DFT results

## the reaction CHCHO* → C2H2* + O* on Mo(321)
harmonic transition-state theory on optB88-vdW//rev-vdW-DF2 results
remark: the same calculation in rev-vdW-DF2 missed its lab check on barriers
log10 of the forward rate constant in s⁻¹ (200 °C): 9.7
log10 of the forward rate constant in s⁻¹ (300 °C): 10.3
log10 of the forward rate constant in s⁻¹ (400 °C): 10.7
log10 of the backward rate constant in s⁻¹ (300 °C, per site at unit coverages): -5.6

## Ru(CH$_3$CH)(a) → Ru(a) + CH$_3$CH(a) on the (10$\bar{1}$5) face of ruthenium
harmonic transition-state theory on RPBE//rev-vdW-DF2 results
log10 of the forward rate constant in s⁻¹ (200 °C): 4.7
log10 of the forward rate constant in s⁻¹ (300 °C): 6.1
log10 of the forward rate constant in s⁻¹ (400 °C): 7.1
log10 of the backward rate constant in s⁻¹ (300 °C, per site at unit coverages): 6.9